Formula, Space group, Case, Theory, Remark, Result
CHCHCHCHCCH/Ir(100), -, -, rev-vdW-DF2, -, minimum adsorbate–surface C–Ir distance 2.05 Å; d_max(C-C) within the adsorbate 1.49 Å
amorphous SiO2 with a surface OH density of 4.1 nm⁻², -, "band of the O-H stretch of hydrogen-bonded OH bonded to Si (the higher in wavenumber of 2 such; one mode per cell) at the reacting site before the step O-H* + Si(nPr)(OMe)3 → O-Si(OMe)3* + C3H8, 1.5 nm² supercell", DFT-PBEsol, "such values missed their lab check in r2SCAN+rVV10; one small patch, and a learned potential made the glass", harmonic vibrational wavenumber ν̃ 3364 cm^-1
WC, P-6m2, "K migration by the vacancy mechanism, on W's site, paired with a vacancy of W, rich limits set by the pure elements or spontaneous vacancies, ignoring other compounds", optB86b-vdW on r2SCAN geometries, the same calculation in r2SCAN missed its lab check; may not be converged with the cell's size; diffusion in real samples may be far faster, activation energy for diffusion including vacancy formation in the tungsten-rich limit 8.51 eV; activation energy for diffusion including vacancy formation in the carbon-rich limit 8.02 eV
amorphous Ga-Zn oxide (Ga:Zn = 1:5), -, "O atom (bonded to 1 Ga and 3 Zn at 1.87 to 2.12 Å), defect-free, quenched sample 4", r2SCAN with semicore states, such values missed their lab check; a learned potential made the glass, ¹⁷O QCC (C_Q) -3.04 MHz